Calculated properties

Calculations on the reaction MoO2Br2* → MoOBr2* + O* on Si-terminated tetragonal MoSi2(112) precovered with 4.0 N(CH3)2 per nm² (1.24 nm² cell) with optB88-vdW//rev-vdW-DF2 (remark: the same calculation in rev-vdW-DF2 missed its lab check on clean surfaces' barriers; the surface itself rearranges; any barrier to entering the layer is left out) yield an ETS − E(gas-phase reactant) of -2.40 eV.